Simulation summary

r²SCAN+U run on monoclinic ordered Hf0.5Ti0.5O2 [P2/c] finished: density ρ = 7.23 g/cm3; vs measured: Hf0.5Ti0.5O2 (Pbcn): density = 7.21 g/cm³
r²SCAN run on triclinic Na3CaTbMo4O16 [P-1] finished: shear modulus = 24 GPa, E = 61 GPa